Simulation summary

CoSi2 [Fm-3m, #225], (111) cleavage with Ta replacing Co atoms at the fracture plane, CaF2-type structure, Ta areal density 2.05 nm⁻² or 1 per 4 in-plane primitive cells, neutral supercell, cut between layers spaced 1.53 Å, Si outermost on both faces by r²SCAN (remark: not checked against measurements) => E_seg per Ta atom (bulk → relaxed cleavage surface, negative values weaken cohesion) -1.17 eV, relative change in relaxed work of separation with respect to the pure crystal -11.5 %, energy per unit cross-sectional area to cleave into two relaxed surfaces 2.97 J/m²